Calculated properties

compound, symmetry, method, result
orthorhombic Ca₃P₄Pd₄, "Pmmm, No. 47", r2SCAN meta-GGA, mean Bader charge (Ca) 1.45 e; mean Bader charge (Pd) -0.41 e; mean Bader charge (P) -0.67 e
Sr2DyMoO6, P21/c, r²SCAN+U, mean Bader charge (Sr) 1.62 e; mean Bader charge (Dy) 2.15 e; mean Bader charge (Mo) 2.67 e; mean Bader charge (O) -1.34 e
tetragonal Ba₄O₁₂Ti₃Zr, "I4mm, No. 107", r2SCAN meta-GGA, mean Bader charge (Ba) 1.58 e; mean Bader charge (Zr) 2.61 e; mean Bader charge (Ti) 2.31 e; mean Bader charge (O) -1.32 e
SrAu2Sb, Cmcm, r2SCAN meta-GGA, mean Bader charge (Sr) 1.43 e; mean Bader charge (Au) -0.68 e; mean Bader charge (Sb) -0.07 e
tetragonal PdRuY₂, "P4/mmm, No. 123", r2SCAN meta-GGA, mean Bader charge (Y) 1.58 e; mean Bader charge (Ru) -1.65 e; mean Bader charge (Pd) -1.51 e
Hg3Ga2I2, P2/m, r²SCAN+rVV10, mean Bader charge (Hg) -0.07 e; mean Bader charge (Ga) 0.56 e; mean Bader charge (I) -0.46 e
alpha-Be₁₇Ti₂, -, r2SCAN meta-GGA, mean Bader charge (Ti) 1.32 e
Ce4WO10, I4/m, r²SCAN+U, mean Bader charge (Ce) 2.42 e; mean Bader charge (W) 2.53 e; mean Bader charge (O) -1.22 e
La2Al4O9, Pbam, r2SCAN meta-GGA, mean Bader charge (La) 2.15 e; mean Bader charge (Al) 2.58 e; mean Bader charge (O) -1.62 e
orthorhombic CoGa₃, "Cmcm, No. 63", r2SCAN meta-GGA, mean Bader charge (Co) -0.47 e; mean Bader charge (Ga) 0.16 e
monoclinic Br₄GaIPb, "C2/m, No. 12", r²SCAN+rVV10, mean Bader charge (Pb) 1.12 e; mean Bader charge (Ga) 1.41 e; mean Bader charge (I) -0.41 e; mean Bader charge (Br) -0.53 e
Heusler Cu₂GdIn, -, r2SCAN meta-GGA, mean Bader charge (Gd) 1.41 e; mean Bader charge (Cu) -0.60 e; mean Bader charge (In) -0.21 e